DFT results

Compound, Space group, Case, Functional, Result
Hg2SnGeAs4, I-4, -, DFT (PBEsol), volume per atom 26.7 Å^3/atom
HfNi2Si2, I4/mmm, -, DFT-LDA, DOS within ~0.4 eV of EF 0.553 states/eV per atom
Sc2MnFeCoAl, P2_1/m, "m/n superlattice, m = 1, n = 1", DFT (PBEsol), theoretical bandgap 0.00 eV
Ir2Rh4Al3Ga3, Pmmm, "m/n superlattice, m = 2, n = 2", r2SCAN meta-GGA, theoretical bandgap 0.00 eV